[DFT (PBEsol)] Fe₃CoNi₈ in Pmmm, -0.75% biaxial strain in the (100) plane: a = 3.502 Å, cell length b = 3.486 Å, c = 10.32 Å, theoretical density = 9.171 g/cm3, mean nearest-neighbour distance = 2.445 Å, distance from iron to the closest atom in its first coordination shell = 2.434 Å
[DFT (LDA)] Sr₂NbTiO₆ in P4/mmm: a = 3.932 Å, c = 7.851 Å, theoretical density = 5.637 g/cm3, mean nearest-neighbour distance = 2.105 Å, distance from oxygen to the closest atom in its first coordination shell = 1.946 Å, largest O–ligand distance in the first coordination shell = 1.979 Å
[DFT (PBE)] MnFe₂CoB₂ in Cm, -1.6% biaxial strain in the (001) plane: a = 6.951 Å, cell length b = 4.113 Å, c = 5.030 Å, theoretical density = 7.898 g/cm3, mean nearest-neighbour distance = 2.113 Å, distance from boron to the closest atom in its first coordination shell = 2.056 Å
[DFT (PBE)] DyNi₈Ge₅ in Pmmn: a = 3.679 Å, cell length b = 10.63 Å, c = 9.993 Å